{"compound": "monoclinic MgHgGeSe4", "space_group": "C2, No. 5", "method": "DFT (PBE)", "mixing energy relative to Hg2GeSe4 and Mg2GeSe4 in the I-4 structure [meV/atom]": -0.613}